{"compound": "orthorhombic HfTi6Nb", "space_group": "Amm2, no. 38", "method": "r²SCAN", "N_5d(EF) of Hf in states/(eV·Hf atom)": 0.76, "N_3d(EF) of Ti in states/(eV·Ti atom)": 0.93, "N_4d(EF) of Nb in states/(eV·Nb atom)": 0.66}
{"compound": "LiNpF4", "space_group": "C2/c", "method": "r2SCAN shifted to the HSE06 gap", "zero-frequency electronic refractive index": 1.56, "electronic dielectric constant": 2.45, "n(589 nm)": 1.58, "birefringence in the long-wavelength limit": 0.037, "Δn at 589 nm": 0.042, "Abbe number (νd)": 54}
{"compound": "EuRuOsP2", "space_group": "I-4m2", "method": "r²SCAN", "absolute value of the spin moment μS at the Eu site (SOC included) [μB]": 6.76, "net spin moment μS from a spin-orbit calculation [μB per formula unit]": 6.85}
{"compound": "triclinic CdICl2", "space_group": "P-1, no. 2", "method": "HSE06", "calculated E_gap [eV]": 1.50}